Relaxed structures from a DFT study of Se on N's site at the threading edge (a-type) dislocation in GaN (P63mc)

They can include metastable forms and reference structures, such as a clean host or a free molecule. Learned potentials proposed many of the starting structures, and made any amorphous part.

The defect in the dipole's cell (Ga340N339Se, net moment 0.8 μB), relaxed in r2SCAN:
680
Lattice="27.1054 0 -0.0001 1.511 27.6512 -0.0001 0 0 10.3674" pbc="T T T"
Ga 4.124 4.738 -0.001
Ga 7.864 4.755 -0.001
Ga 17.974 9.808 0.002
Ga 21.074 9.774 0.002
Ga 14.91 9.944 0.001
Ga 24.166 9.852 0.002
Ga 27.196 10.045 0.001
Ga 11.894 10.129 0.001
Ga 19.519 12.544 0.004
Ga 22.58 12.566 0.004
Ga 16.496 12.691 0.002
Ga 25.59 12.763 0.001
Ga 13.499 12.891 0.001
Ga 1.447 13.052 -0.001
Ga 10.526 13.12 0
Ga 4.454 13.261 -0.001
Ga 7.515 13.282 -0.001
Ga 21.038 15.258 0.003
Ga 18.051 15.419 0.003
Ga 24.021 15.463 0.003
Ga 15.074 15.655 0.002
Ga 26.986 15.758 0.001
Ga 12.077 15.856 0.003
Ga 2.899 15.966 0.003
Ga 5.971 16.05 0.002
Ga 9.046 16.009 0.003
Ga 19.646 18.091 0.005
Ga 22.417 18.109 0.006
Ga 16.722 18.402 0.003
Ga 25.339 18.463 0.003
Ga 13.691 18.596 0.005
Ga 1.28 18.674 0.005
Ga 10.618 18.741 0.004
Ga 4.383 18.789 0.003
Ga 7.507 18.81 0.003
Ga 15.55 21.277 0.001
Ga 26.524 21.324 0.001
Ga 12.324 21.443 0
Ga 2.669 21.484 0
Ga 9.112 21.539 0.001
Ga 5.896 21.555 0
Ga 7.506 24.286 -0.001
Ga 15.92 26.672 0.002
Ga 26.16 26.677 0.002
Ga 2.456 26.85 0
Ga 12.54 26.845 -0.001
N 17.977 9.817 1.946
N 21.078 9.781 1.946
N 24.171 9.861 1.945
N 14.906 9.955 1.947
N 11.876 10.144 1.945
N 27.212 10.055 1.943
N 3.037 10.374 1.924
N 8.942 10.417 1.924
N 5.989 10.648 1.9
N 19.526 12.561 1.939
N 22.573 12.583 1.938
N 16.503 12.703 1.943
N 25.583 12.773 1.94
N 13.506 12.909 1.945
N 1.439 13.06 1.937
N 10.532 13.132 1.939
N 4.44 13.289 1.93
N 7.527 13.311 1.93
N 21.037 15.295 1.924
N 18.046 15.425 1.935
N 24.024 15.468 1.934
N 15.076 15.669 1.945
N 26.982 15.766 1.941
N 12.084 15.872 1.944
N 2.89 15.982 1.94
N 9.056 16.026 1.941
N 5.971 16.064 1.941
N 19.57 18.109 1.919
N 22.49 18.127 1.918
N 16.671 18.402 1.939
N 25.387 18.459 1.937
N 13.672 18.609 1.947
N 1.297 18.683 1.945
N 4.389 18.795 1.946
N 7.51 18.817 1.947
N 10.616 18.752 1.947
N 18.508 21.081 1.926
N 23.545 21.103 1.924
N 19.521 1.54 1.963
N 16.172 1.609 1.96
N 22.878 1.595 1.96
N 26.262 1.737 1.962
N 12.806 1.756 1.962
N 2.566 1.918 1.965
N 9.415 1.932 1.965
N 5.994 2.093 1.972
N 17.879 4.284 1.958
N 21.168 4.27 1.958
N 24.481 4.346 1.958
N 14.578 4.381 1.959
N 0.735 4.502 1.961
N 11.237 4.542 1.962
N 4.169 4.712 1.97
N 7.816 4.731 1.971
N 19.524 7.013 1.953
N 22.735 7.035 1.953
N 16.321 7.078 1.954
N 13.117 7.217 1.955
N 25.958 7.15 1.953
N 2.095 7.364 1.951
N 9.89 7.415 1.952
N 5.213 7.796 1.951
N 6.78 7.807 1.952
N 15.454 21.286 1.953
N 26.616 21.328 1.952
N 12.295 21.445 1.953
N 2.698 21.48 1.952
N 5.904 21.55 1.953
N 9.107 21.536 1.953
Se 21.03 23.453 1.99
N 17.386 23.898 1.955
N 24.683 23.914 1.955
N 14.081 24.073 1.956
N 28.009 24.092 1.956
N 4.217 24.228 1.958
N 10.788 24.216 1.959
N 7.506 24.272 1.959
N 19.323 26.503 1.966
N 22.741 26.502 1.967
N 15.918 26.65 1.966
N 26.163 26.65 1.965
N 2.457 26.824 1.962
N 12.539 26.824 1.963
N 5.835 26.974 1.965
N 9.175 26.974 1.965
Ga 19.908 19.935 2.498
Ga 22.148 19.952 2.495
Ga 17.823 0.722 2.587
Ga 21.22 0.721 2.587
Ga 14.453 0.842 2.592
Ga 24.604 0.839 2.592
Ga 0.9 1.01 2.592
Ga 11.073 1.013 2.592
Ga 4.312 1.178 2.59
Ga 7.676 1.179 2.589
Ga 19.52 3.394 2.59
Ga 22.841 3.441 2.59
Ga 16.207 3.456 2.59
Ga 12.873 3.597 2.591
Ga 26.194 3.575 2.591
Ga 2.488 3.757 2.595
Ga 9.494 3.775 2.595
Ga 5.995 3.972 2.595
Ga 17.907 6.128 2.592
Ga 21.136 6.113 2.591
Ga 14.682 6.224 2.591
Ga 24.378 6.185 2.591
Ga 0.532 6.337 2.59
Ga 11.446 6.381 2.59
Ga 3.819 6.533 2.592
Ga 8.174 6.555 2.593
Ga 16.401 8.918 2.595
Ga 19.52 8.85 2.595
Ga 22.65 8.871 2.595
Ga 25.759 8.983 2.596
Ga 13.322 9.058 2.595
Ga 1.702 9.186 2.597
Ga 10.29 9.245 2.596
Ga 4.612 9.551 2.59
Ga 7.378 9.568 2.589
Ga 17.979 11.648 2.596
Ga 21.058 11.608 2.595
Ga 24.132 11.69 2.595
Ga 14.944 11.796 2.595
Ga 27.153 11.893 2.593
Ga 11.943 11.992 2.593
Ga 3.011 12.191 2.592
Ga 8.972 12.236 2.592
Ga 5.989 12.402 2.592
Ga 19.512 14.375 2.594
Ga 22.574 14.396 2.593
Ga 16.497 14.532 2.594
Ga 25.585 14.601 2.593
Ga 13.517 14.753 2.593
Ga 1.446 14.886 2.593
Ga 10.525 14.962 2.593
Ga 4.451 15.091 2.595
Ga 7.507 15.113 2.595
Ga 21.036 17.089 2.581
Ga 18.055 17.239 2.592
Ga 24.017 17.281 2.592
Ga 15.109 17.507 2.595
Ga 26.959 17.593 2.595
Ga 12.103 17.707 2.594
Ga 2.874 17.802 2.595
Ga 9.048 17.848 2.594
Ga 5.956 17.883 2.594
Ga 16.915 20.204 2.592
Ga 25.15 20.253 2.591
Ga 13.824 20.438 2.59
Ga 1.151 20.504 2.59
Ga 4.321 20.621 2.591
Ga 7.503 20.645 2.591
Ga 10.676 20.581 2.59
Ga 15.656 23.114 2.587
Ga 26.421 23.151 2.588
Ga 2.598 23.31 2.589
Ga 12.395 23.277 2.589
Ga 5.873 23.383 2.59
Ga 9.134 23.371 2.59
Ga 17.563 25.736 2.594
Ga 24.508 25.749 2.594
Ga 14.18 25.906 2.592
Ga 27.91 25.923 2.592
Ga 4.179 26.068 2.59
Ga 7.505 26.116 2.589
Ga 10.824 26.058 2.59
Ga 18.762 22.796 2.716
Ga 23.302 22.816 2.715
Ga 21.031 25.794 2.657
N 17.912 6.131 4.545
N 21.129 6.118 4.544
N 14.708 6.222 4.543
N 24.351 6.188 4.543
N 0.449 6.329 4.54
N 11.533 6.368 4.54
N 3.561 6.493 4.52
N 8.438 6.512 4.521
N 19.517 8.845 4.539
N 16.404 8.908 4.538
N 22.644 8.866 4.538
N 13.341 9.043 4.537
N 25.742 8.972 4.535
N 1.662 9.168 4.531
N 10.333 9.223 4.532
N 4.54 9.537 4.501
N 7.454 9.553 4.502
N 17.969 11.632 4.534
N 21.057 11.596 4.534
N 24.14 11.675 4.533
N 14.938 11.781 4.536
N 27.158 11.88 4.533
N 11.941 11.974 4.536
N 3.006 12.188 4.523
N 8.978 12.231 4.524
N 5.99 12.367 4.512
N 19.5 14.349 4.525
N 22.588 14.371 4.524
N 16.493 14.524 4.533
N 25.591 14.594 4.531
N 13.512 14.738 4.538
N 1.45 14.881 4.532
N 10.52 14.951 4.534
N 4.456 15.075 4.528
N 7.5 15.097 4.529
N 21.038 17.014 4.498
N 18.081 17.243 4.521
N 23.993 17.287 4.521
N 15.135 17.504 4.539
N 26.934 17.597 4.537
N 12.111 17.699 4.54
N 2.865 17.796 4.537
N 9.046 17.84 4.538
N 5.952 17.877 4.537
N 20.241 19.86 4.543
N 21.818 19.872 4.542
N 17.098 20.231 4.546
N 24.969 20.285 4.545
N 13.882 20.439 4.549
N 28.199 20.509 4.547
N 4.304 20.625 4.546
N 7.502 20.647 4.545
N 10.692 20.581 4.546
N 17.836 0.712 4.554
N 21.207 0.713 4.554
N 14.46 0.86 4.555
N 24.597 0.862 4.554
N 0.895 1.035 4.556
N 11.077 1.033 4.556
N 4.315 1.208 4.56
N 7.672 1.208 4.56
N 19.52 3.402 4.551
N 16.212 3.464 4.551
N 22.834 3.453 4.55
N 12.884 3.61 4.551
N 26.182 3.593 4.551
N 2.473 3.771 4.559
N 9.51 3.784 4.559
N 5.995 4.032 4.572
N 19.1 22.92 4.617
N 22.966 22.942 4.616
N 15.733 23.122 4.555
N 26.346 23.163 4.554
N 2.578 23.324 4.552
N 12.415 23.287 4.553
N 5.868 23.396 4.55
N 9.137 23.381 4.551
N 21.032 25.616 4.6
N 17.578 25.744 4.557
N 24.493 25.761 4.557
N 14.189 25.921 4.556
N 27.9 25.942 4.556
N 4.178 26.092 4.555
N 7.505 26.134 4.554
N 10.824 26.078 4.556
Ga 4.886 7.713 5.086
Ga 7.111 7.729 5.087
Ga 16.175 1.627 5.183
Ga 19.521 1.56 5.18
Ga 22.874 1.617 5.183
Ga 12.807 1.778 5.182
Ga 26.26 1.764 5.183
Ga 2.562 1.941 5.182
Ga 9.42 1.952 5.182
Ga 5.995 2.127 5.179
Ga 17.88 4.298 5.18
Ga 21.164 4.285 5.18
Ga 14.585 4.393 5.179
Ga 24.472 4.362 5.179
Ga 0.716 4.515 5.177
Ga 11.257 4.55 5.176
Ga 4.124 4.738 5.183
Ga 7.864 4.756 5.184
Ga 19.522 7.016 5.182
Ga 22.721 7.039 5.181
Ga 16.333 7.078 5.181
Ga 13.164 7.213 5.179
Ga 25.913 7.15 5.179
Ga 1.948 7.354 5.179
Ga 10.041 7.403 5.179
Ga 17.974 9.808 5.186
Ga 21.074 9.774 5.186
Ga 14.91 9.944 5.185
Ga 24.166 9.852 5.186
Ga 27.196 10.045 5.185
Ga 11.894 10.129 5.184
Ga 3.014 10.372 5.18
Ga 8.968 10.414 5.179
Ga 5.991 10.571 5.168
Ga 19.519 12.544 5.188
Ga 22.58 12.566 5.188
Ga 16.496 12.691 5.186
Ga 25.59 12.763 5.185
Ga 13.499 12.891 5.185
Ga 1.447 13.051 5.184
Ga 10.526 13.12 5.184
Ga 4.454 13.26 5.183
Ga 7.515 13.282 5.183
Ga 21.038 15.256 5.187
Ga 18.051 15.419 5.187
Ga 24.021 15.463 5.187
Ga 15.073 15.654 5.187
Ga 26.986 15.756 5.187
Ga 12.077 15.856 5.187
Ga 2.9 15.966 5.187
Ga 5.971 16.05 5.186
Ga 9.046 16.009 5.187
Ga 19.646 18.091 5.186
Ga 22.417 18.109 5.186
Ga 16.718 18.398 5.194
Ga 25.342 18.46 5.194
Ga 13.69 18.595 5.189
Ga 1.282 18.673 5.189
Ga 10.618 18.741 5.188
Ga 4.383 18.789 5.188
Ga 7.507 18.81 5.187
Ga 18.811 21.074 5.204
Ga 23.247 21.097 5.204
Ga 15.545 21.277 5.186
Ga 26.529 21.324 5.185
Ga 12.322 21.443 5.185
Ga 2.671 21.484 5.185
Ga 9.112 21.539 5.185
Ga 5.897 21.555 5.185
Ga 21.033 23.711 5.186
Ga 17.449 23.912 5.213
Ga 24.622 23.932 5.214
Ga 14.106 24.081 5.188
Ga 27.984 24.105 5.188
Ga 4.211 24.245 5.184
Ga 10.792 24.229 5.184
Ga 7.505 24.286 5.184
Ga 19.308 26.515 5.19
Ga 22.757 26.517 5.19
Ga 15.914 26.675 5.185
Ga 26.166 26.68 5.185
Ga 12.538 26.846 5.184
Ga 2.457 26.85 5.184
Ga 5.839 26.999 5.182
Ga 9.17 26.997 5.182
N 19.521 1.533 7.145
N 16.182 1.597 7.148
N 22.868 1.584 7.148
N 26.26 1.735 7.146
N 12.808 1.754 7.147
N 2.565 1.916 7.149
N 9.417 1.931 7.149
N 17.88 4.282 7.142
N 21.166 4.268 7.142
N 24.478 4.342 7.143
N 14.581 4.378 7.143
N 0.734 4.501 7.145
N 11.238 4.541 7.146
N 19.524 7.012 7.137
N 22.734 7.034 7.137
N 16.322 7.077 7.138
N 25.957 7.149 7.137
N 13.118 7.216 7.139
N 2.094 7.364 7.135
N 9.891 7.415 7.136
N 5.212 7.796 7.135
N 6.78 7.807 7.135
N 17.977 9.817 7.13
N 21.078 9.781 7.129
N 24.171 9.861 7.129
N 14.906 9.955 7.131
N 11.877 10.145 7.129
N 27.212 10.055 7.127
N 3.037 10.375 7.108
N 8.942 10.418 7.108
N 5.989 10.649 7.084
N 19.526 12.562 7.122
N 22.573 12.583 7.122
N 16.503 12.704 7.127
N 25.582 12.775 7.124
N 13.508 12.912 7.129
N 1.438 13.063 7.121
N 10.532 13.133 7.123
N 4.439 13.29 7.114
N 7.527 13.311 7.114
N 21.037 15.295 7.108
N 18.046 15.428 7.119
N 24.023 15.471 7.118
N 15.08 15.676 7.13
N 26.978 15.774 7.126
N 12.085 15.874 7.128
N 2.889 15.984 7.124
N 9.057 16.027 7.125
N 5.971 16.064 7.124
N 19.572 18.111 7.1
N 22.488 18.129 7.099
N 16.683 18.426 7.129
N 25.374 18.484 7.128
N 13.677 18.613 7.131
N 1.293 18.687 7.129
N 4.387 18.796 7.13
N 7.51 18.817 7.131
N 10.618 18.752 7.131
N 18.562 21.122 7.119
N 23.49 21.144 7.118
N 15.471 21.292 7.135
N 26.599 21.335 7.134
N 12.303 21.444 7.137
N 2.69 21.48 7.137
N 5.902 21.549 7.137
N 9.109 21.536 7.137
N 14.109 24.066 7.147
N 27.983 24.086 7.146
N 4.21 24.226 7.144
N 10.795 24.214 7.144
N 7.506 24.271 7.143
N 19.325 26.475 7.148
N 22.741 26.476 7.148
N 15.922 26.646 7.15
N 26.159 26.646 7.149
N 2.454 26.82 7.147
N 12.542 26.821 7.147
N 5.834 26.973 7.149
N 9.176 26.973 7.149
N 5.994 2.093 7.156
N 4.169 4.712 7.154
N 7.817 4.73 7.155
N 21.032 23.647 7.167
N 17.456 23.897 7.159
N 24.614 23.912 7.158
Ga 19.913 19.934 7.692
Ga 22.143 19.95 7.691
Ga 19.08 22.9 7.721
Ga 22.984 22.921 7.72
Ga 21.032 25.594 7.709
Ga 17.84 0.691 7.773
Ga 21.203 0.69 7.773
Ga 14.458 0.838 7.775
Ga 24.599 0.835 7.775
Ga 0.897 1.008 7.776
Ga 11.075 1.011 7.776
Ga 4.311 1.177 7.773
Ga 7.677 1.178 7.773
Ga 16.211 3.448 7.774
Ga 19.52 3.386 7.773
Ga 22.837 3.433 7.774
Ga 12.875 3.595 7.774
Ga 26.192 3.573 7.775
Ga 2.487 3.756 7.779
Ga 9.495 3.774 7.778
Ga 5.995 3.972 7.779
Ga 17.908 6.126 7.775
Ga 21.136 6.111 7.775
Ga 14.683 6.222 7.775
Ga 24.377 6.182 7.775
Ga 0.531 6.336 7.774
Ga 11.447 6.381 7.774
Ga 3.819 6.533 7.775
Ga 8.174 6.554 7.776
Ga 19.52 8.85 7.778
Ga 16.401 8.917 7.779
Ga 22.65 8.87 7.778
Ga 25.758 8.983 7.779
Ga 13.323 9.058 7.779
Ga 1.701 9.187 7.78
Ga 10.29 9.245 7.78
Ga 4.612 9.551 7.773
Ga 7.378 9.568 7.773
Ga 17.979 11.648 7.779
Ga 21.058 11.608 7.779
Ga 24.132 11.69 7.779
Ga 14.945 11.797 7.779
Ga 27.153 11.894 7.777
Ga 11.944 11.994 7.777
Ga 3.01 12.193 7.776
Ga 8.972 12.237 7.776
Ga 5.989 12.402 7.776
Ga 19.512 14.376 7.778
Ga 22.575 14.397 7.777
Ga 16.498 14.535 7.777
Ga 25.584 14.603 7.776
Ga 13.52 14.757 7.777
Ga 1.443 14.891 7.777
Ga 10.527 14.963 7.777
Ga 4.449 15.092 7.779
Ga 7.507 15.114 7.778
Ga 21.036 17.089 7.764
Ga 18.056 17.244 7.774
Ga 24.015 17.286 7.774
Ga 15.119 17.519 7.778
Ga 26.949 17.607 7.778
Ga 12.107 17.71 7.777
Ga 2.869 17.805 7.778
Ga 9.049 17.849 7.778
Ga 5.955 17.884 7.778
Ga 16.954 20.245 7.776
Ga 25.11 20.296 7.776
Ga 13.838 20.444 7.772
Ga 1.136 20.509 7.773
Ga 4.317 20.623 7.774
Ga 7.504 20.645 7.775
Ga 10.681 20.582 7.774
Ga 15.716 23.113 7.774
Ga 26.363 23.151 7.774
Ga 2.584 23.31 7.772
Ga 12.41 23.277 7.772
Ga 5.871 23.383 7.773
Ga 9.137 23.371 7.773
Ga 17.574 25.732 7.78
Ga 24.498 25.745 7.78
Ga 14.187 25.902 7.775
Ga 27.903 25.919 7.775
Ga 4.176 26.067 7.774
Ga 7.505 26.115 7.773
Ga 10.827 26.056 7.774
N 17.841 0.705 9.741
N 21.202 0.705 9.74
N 14.462 0.857 9.738
N 24.594 0.859 9.738
N 0.894 1.034 9.739
N 11.078 1.032 9.74
N 4.315 1.208 9.744
N 7.673 1.208 9.744
N 19.52 3.401 9.734
N 16.214 3.462 9.734
N 22.833 3.45 9.734
N 12.884 3.609 9.735
N 26.182 3.591 9.735
N 2.472 3.771 9.742
N 9.51 3.784 9.743
N 17.912 6.13 9.728
N 21.129 6.117 9.728
N 14.709 6.221 9.727
N 24.351 6.188 9.727
N 0.449 6.328 9.723
N 11.533 6.368 9.724
N 3.561 6.493 9.704
N 8.438 6.512 9.704
N 19.517 8.845 9.722
N 16.404 8.908 9.722
N 22.644 8.866 9.721
N 13.341 9.043 9.721
N 25.742 8.972 9.719
N 1.662 9.168 9.715
N 10.333 9.223 9.716
N 4.54 9.537 9.685
N 7.454 9.553 9.685
N 17.969 11.632 9.718
N 21.057 11.596 9.717
N 24.14 11.675 9.717
N 14.939 11.781 9.72
N 27.158 11.88 9.717
N 11.941 11.974 9.72
N 3.006 12.188 9.707
N 8.979 12.231 9.708
N 5.99 12.367 9.695
N 19.5 14.35 9.709
N 22.588 14.371 9.708
N 16.493 14.524 9.716
N 25.591 14.595 9.714
N 13.513 14.739 9.721
N 1.449 14.882 9.715
N 10.52 14.952 9.717
N 4.456 15.076 9.712
N 7.5 15.097 9.712
N 21.038 17.016 9.682
N 18.083 17.243 9.704
N 23.991 17.287 9.703
N 15.138 17.507 9.722
N 26.932 17.6 9.719
N 12.112 17.699 9.724
N 2.864 17.797 9.721
N 9.046 17.84 9.722
N 5.952 17.877 9.721
N 20.244 19.862 9.744
N 21.816 19.873 9.743
N 17.109 20.241 9.731
N 24.958 20.294 9.73
N 13.887 20.441 9.732
N 28.195 20.51 9.73
N 4.302 20.626 9.729
N 7.502 20.648 9.729
N 10.693 20.582 9.73
N 19.155 22.924 9.679
N 22.912 22.944 9.678
N 15.749 23.121 9.74
N 26.331 23.162 9.739
N 2.573 23.324 9.734
N 12.419 23.287 9.735
N 5.867 23.396 9.734
N 9.138 23.381 9.734
N 21.032 25.609 9.687
N 17.59 25.744 9.749
N 24.482 25.76 9.748
N 14.194 25.921 9.74
N 27.896 25.942 9.739
N 4.177 26.091 9.739
N 7.505 26.134 9.738
N 10.826 26.077 9.739
N 5.995 4.031 9.755
Ga 21.031 23.679 9.97
Ga 4.886 7.713 10.27
Ga 7.111 7.729 10.271
Ga 17.485 23.896 10.346
Ga 24.586 23.916 10.347
Ga 16.177 1.623 10.361
Ga 19.521 1.56 10.363
Ga 22.871 1.613 10.361
Ga 12.809 1.777 10.365
Ga 26.259 1.763 10.365
Ga 2.561 1.941 10.365
Ga 9.42 1.952 10.365
Ga 5.995 2.127 10.363
Ga 17.88 4.297 10.363
Ga 21.164 4.285 10.363
Ga 14.586 4.392 10.362
Ga 24.471 4.361 10.362
Ga 0.716 4.514 10.36
Ga 11.258 4.55 10.36
Ga 19.522 7.016 10.365
Ga 22.721 7.039 10.365
Ga 16.333 7.078 10.364
Ga 25.913 7.15 10.363
Ga 13.164 7.213 10.362
Ga 1.947 7.354 10.363
Ga 10.041 7.402 10.363
Ga 3.014 10.373 10.363
Ga 8.968 10.414 10.363
Ga 5.991 10.571 10.351
Ga 18.822 21.105 10.357
Ga 23.236 21.128 10.355
Ga 14.113 24.08 10.363
Ga 27.978 24.105 10.363
Ga 4.21 24.245 10.366
Ga 10.794 24.229 10.366
Ga 19.336 26.5 10.351
Ga 22.729 26.502 10.352
Ga 5.838 26.999 10.365
Ga 9.171 26.997 10.365
